{"compound": "ScHf2N3", "space_group": "P-3m1", "system": "(0001) surface", "method": "the study of adsorption in HSE06+D4 (starting from r2SCAN's structures)", "ΔE_H* (HSE06+D4) [eV]": -1.52}
{"compound": "GaSiTe", "space_group": "#166", "system": "(0001)-oriented surface", "method": "the study of adsorption in HSE06+D4 (starting from r2SCAN+rVV10's structures)", "ΔE_H* (HSE06+D4) [eV]": 1.91}
{"compound": "gamma-SrRh2As2", "system": "(103)-oriented surface", "method": "the study of adsorption in HSE06+D4 (starting from r2SCAN's structures)", "ΔE_H* (HSE06+D4) [eV]": -0.20, "CO adsorption energy (HSE06+D4) [eV]": -1.532, "HSE06+D4 adsorption energy difference ΔE_H* − ΔE_CO* [eV]": 1.33}
{"compound": "Mo5B3", "space_group": "#140", "system": "(213)-oriented surface", "method": "the study of adsorption in HSE06+D4 (starting from r2SCAN's structures)", "ΔE_H* (HSE06+D4) [eV]": -1.308}
{"compound": "LiLa2FeO6", "space_group": "#148", "system": "(0001)-oriented surface", "method": "the study of adsorption in HSE06+D4 (starting from r2SCAN's structures)", "ΔE_H* (HSE06+D4) [eV]": -1.98}
{"compound": "Sn2Te3", "space_group": "#166", "system": "(0001)-oriented surface", "method": "the study of adsorption in HSE06+D4 (starting from r2SCAN's structures)", "ΔE_H* (HSE06+D4) [eV]": 0.66}
{"compound": "Cu2CdSnSeS3", "space_group": "#8", "system": "(010)-oriented surface", "method": "the study of adsorption in HSE06+D4 (starting from r2SCAN+rVV10's structures)", "ΔE_H* (HSE06+D4) [eV]": 0.51}
{"compound": "Ta2NbAu2", "space_group": "#139", "system": "(001)-oriented surface", "method": "the study of adsorption in HSE06+D4 (starting from r2SCAN's structures)", "ΔE_H* (HSE06+D4) [eV]": -0.43, "CH3 adsorption energy (HSE06+D4) [eV]": 0.81, "HSE06+D4 adsorption energy difference ΔE_H* − ΔE_CH3* [eV]": -1.24}
{"compound": "Ti3SiN", "space_group": "#123", "system": "(001)-oriented surface", "method": "the study of adsorption in HSE06+D4 (starting from r2SCAN's structures)", "ΔE_H* (HSE06+D4) [eV]": -0.79}
{"compound": "Zr2NiGa3", "space_group": "#8", "system": "(20-1)-oriented surface", "method": "the study of adsorption in HSE06+D4 (starting from r2SCAN's structures)", "ΔE_H* (HSE06+D4) [eV]": -0.64, "ΔE_N* (HSE06+D4) [eV]": -1.80, "hydrogen adsorption energy minus nitrogen adsorption energy using HSE06 with the D4 dispersion correction [eV]": 1.16}
{"compound": "NaCu6In6", "space_group": "#71", "system": "(010)-oriented surface", "method": "the study of adsorption in HSE06+D4 (starting from r2SCAN's structures)", "ΔE_H* (HSE06+D4) [eV]": -0.24}
{"compound": "Ta5Al3B", "space_group": "#193", "system": "(10-10)-oriented surface", "method": "the study of adsorption in HSE06+D4 (starting from r2SCAN's structures)", "ΔE_H* (HSE06+D4) [eV]": -1.03, "OH adsorption energy (HSE06+D4) [eV]": -1.63, "HSE06+D4 adsorption energy difference ΔE_H* − ΔE_OH* [eV]": 0.60}
{"compound": "NiIrSi", "space_group": "#216", "system": "(111)-oriented surface", "method": "the study of adsorption in HSE06+D4 (starting from r2SCAN's structures)", "ΔE_H* (HSE06+D4) [eV]": -0.66}
{"compound": "Mo3Ge", "space_group": "#133", "system": "(110)-oriented surface", "method": "the study of adsorption in HSE06+D4 (starting from r2SCAN's structures)", "ΔE_H* (HSE06+D4) [eV]": -0.86, "ΔE_N* (HSE06+D4) [eV]": -0.81, "hydrogen adsorption energy minus nitrogen adsorption energy using HSE06 with the D4 dispersion correction [eV]": -0.04}
{"compound": "ScRh3P", "space_group": "#107", "system": "(112)-oriented surface", "method": "the study of adsorption in HSE06+D4 (starting from r2SCAN's structures)", "remark": "on one of two sides that nearly tie", "ΔE_H* (HSE06+D4) [eV]": -0.95}
{"compound": "TiTaMo", "space_group": "#12", "system": "(20-1)-oriented surface", "method": "the study of adsorption in HSE06+D4 (starting from r2SCAN's structures)", "ΔE_H* (HSE06+D4) [eV]": -1.25, "ΔE_N* (HSE06+D4) [eV]": -3.33, "hydrogen adsorption energy minus nitrogen adsorption energy using HSE06 with the D4 dispersion correction [eV]": 2.08}
{"compound": "AgIn3Sb2Te2", "space_group": "#115", "system": "(100)-oriented surface, slab: large", "method": "the study of adsorption in HSE06+D4 (starting from r2SCAN+rVV10's structures)", "ΔE_H* (HSE06+D4) [eV]": 0.35}
{"compound": "Pd13Ge2", "space_group": "#2", "system": "(11-2)-oriented surface", "method": "the study of adsorption in HSE06+D4 (starting from r2SCAN's structures)", "ΔE_H* (HSE06+D4) [eV]": -1.02, "ΔE_S* (HSE06+D4) [eV]": -2.13, "hydrogen adsorption energy minus sulfur adsorption energy using HSE06 with the D4 dispersion correction [eV]": 1.11}
{"compound": "scheelite-type PrAsO4", "system": "(001)-oriented surface", "method": "the study of adsorption in HSE06+D4 (starting from r2SCAN's structures)", "ΔE_H* (HSE06+D4) [eV]": 0.888}
{"compound": "SrAl2O4", "space_group": "P21", "system": "(10-1) surface", "method": "the study of adsorption in HSE06+D4 (starting from r2SCAN's structures)", "remark": "at this coverage", "ΔE_H* (HSE06+D4) [eV]": 0.739}
{"compound": "Ac3Mg2Au3In", "space_group": "#38", "system": "(001)-oriented surface", "method": "the study of adsorption in HSE06+D4 (starting from r2SCAN's structures)", "remark": "on one of two sides that nearly tie", "ΔE_H* (HSE06+D4) [eV]": -0.48, "HSE06+D4 adsorption energy difference ΔE_H* − ΔE_CO* [eV]": 0.86}
{"compound": "HfNbSn", "space_group": "I4/mmm", "system": "(001) surface", "method": "the study of adsorption in HSE06+D4 (starting from r2SCAN's structures)", "ΔE_H* (HSE06+D4) [eV]": 0.07}
{"compound": "CaCu5-type LaCu5", "system": "(10-10)-oriented surface", "method": "the study of adsorption in HSE06+D4 (starting from r2SCAN's structures)", "ΔE_H* (HSE06+D4) [eV]": -0.89}
{"compound": "SmCoB", "space_group": "P4/nmm", "system": "(001) surface", "method": "the study of adsorption in HSE06+D4 (starting from r2SCAN's structures)", "ΔE_H* (HSE06+D4) [eV]": -0.81, "ΔE_N* (HSE06+D4) [eV]": -2.48, "hydrogen adsorption energy minus nitrogen adsorption energy using HSE06 with the D4 dispersion correction [eV]": 1.66}